First-principles data

Imm2 Cu2SnTe3(010) on P-4m2 InGaSb2(112) [zincblende (110)]
functional: r²SCAN+rVV10
shortest distance across: 2.54 Å
interface dipole: -0.01 eV

TmMg(110) (Pm3̄m) on Mg₂Sn(111) (Fm3̄m)
functional: r²SCAN+rVV10
shortest distance across: 2.80 Å
interface dipole: 0.78 eV

Mn₃Ga(001) (I4/mmm) on Si₃N₄(101̄0) (P31c)
functional: r²SCAN+rVV10
shortest distance across: 1.91 Å
interface dipole: -1.71 eV

P-6m2 WN(0001) on R-3c AlF3(10-11)
functional: r²SCAN+rVV10
shortest distance across: 2.04 Å
interface dipole: -2.24 eV

ZnS(110) (F4̄3m) on SiO₂(110) (I4̄2d)
functional: r²SCAN+rVV10
shortest distance across: 1.87 Å

P6/mmm TaB2(0001) on P-4m2 Ga2AsP(100) [zincblende (110)]
functional: r²SCAN+rVV10
shortest distance across: 2.49 Å
interface dipole: 0.51 eV

TiRu(110) (Pm3̄m) on ZnPdF₆(011̄2) (R3̄)
functional: r²SCAN+rVV10
shortest distance across: 1.96 Å
interface dipole: -3.21 eV

Ti₂O₃(011̄2) (R3̄c) on AlInN₂(010) (Pmc2₁) [wurtzite (10-10)]
functional: r²SCAN+rVV10
shortest distance across: 1.91 Å
interface dipole: -0.74 eV

Ni(110) (Fm3̄m) on CdS(112̄0) (P6₃mc)
functional: r²SCAN+rVV10
shortest distance across: 2.23 Å
interface dipole: 0.03 eV

Cmcm ZrSi2(010) on Im-3 IrAs3(100)
functional: r²SCAN+rVV10
shortest distance across: 2.32 Å
interface dipole: -1.63 eV

TaTe₄(100) (P4/mcc) on AcBr₃(112̄0) (P6₃/m)
functional: r²SCAN+rVV10
shortest distance across: 3.40 Å
interface dipole: 0.17 eV

IrGe(011) (Pnma) on Nb₂O₅(100) (C2/c)
functional: r²SCAN+rVV10
shortest distance across: 1.88 Å
interface dipole: -0.17 eV